We ran r2SCAN on Rh (fcc) sigma-7 (321)[-111] symmetric tilt grain boundary with N solute (one segregated atom for every 0.81 nm² of boundary) (remark: this method missed its lab check) and found that its segregation energy from an interstitial site in bulk Rh (negative if bound) (most stable site) is -0.95 eV.
When B at the coincidence interface of Rh(111) with Ti-terminated TiN(111) (one solute atom per 1.00 nm², matched at 16:13 surface cells, rotated by 13.9°, TiN strained by -0.4% and -0.4%) is calculated with PBEsol (remark: not checked against measurements; an idealized interface, with no sites tried inside the TiN), the segregation energy from an interstitial site in bulk Rh (negative if bound) (most stable site) is -0.32 eV.
When O at the coincidence interface of Rh(111) with two sheets of graphene (most stable interstitial site, one solute atom per 0.81 nm², matched at 13:16 surface cells, rotated by 13.9°, graphene strained by -1.6% and -1.6%) is calculated with r2SCAN+rVV10 (remark: not checked against measurements; an idealized interface, with no sites tried inside the graphene), the segregation energy from an interstitial site in bulk Rh (negative if bound) is -3.02 eV.
We ran RPBE on B at the metal/ceramic-type coincidence boundary joining Rh(111) to the Si-terminated (111) face of 3C-SiC (0.75 nm² of interface per solute atom, surface cell ratio 4:3, relative rotation 30°, residual SiC strain 0.7% / 0.7%) (remark: not checked against measurements; an idealized interface, with no sites tried inside the SiC) and found that its segregation energy from an interstitial site in bulk Rh (negative if bound) (most stable site) is -0.29 eV.
We ran RPBE on boron at the coincidence-lattice interface of rhodium (111) with the (0001) face of β-phase Si3N4 (1.56 nm² of interface per solute atom, surface cell ratio 25:3, relative rotation 30°, residual Si3N4 strain 2% / 2%) (remark: not checked against measurements; an idealized interface, with no sites tried inside the Si3N4) and found that its segregation energy from an interstitial site in bulk Rh (negative if bound) (most stable site) is -0.80 eV.
We ran RPBE on B at the coincidence interface of Rh(111) with bcc Ta(110) (one solute atom per 0.75 nm², matched at 6:5 surface cells, rotated by 19.5°, Ta strained by -0.4% and -2.4%) (remark: not checked against measurements; an idealized interface, with no sites tried inside the Ta) and found that its segregation energy from an interstitial site in bulk Rh (negative if bound) (most stable site) is -0.25 eV.
We ran r2SCAN on C at the Rh(111)/TaN(0001) coincidence interface with N-terminated WC-type TaN (1.00 nm² of interface per solute atom, surface cell ratio 16:13, relative rotation 13.9°, residual TaN strain 1.5% / 1.5%) (remark: not checked against measurements; an idealized interface, with no sites tried inside the TaN) and found that its segregation energy from an interstitial site in bulk Rh (negative if bound) (most stable site) is -0.28 eV.
When C solute at the CSL-matched Rh(111)‖Ti(0001) interface (A = 1.00 nm² per solute, coincidence lattice of 16:13 surface meshes, azimuthal rotation 13.9°, Ti strained by 1.6% and 1.6%) is calculated with PBEsol (remark: not checked against measurements; an idealized interface, with no sites tried inside the Ti; a lower structure may exist), the segregation energy from an interstitial site in bulk Rh (negative if bound) (most stable site) is -0.66 eV.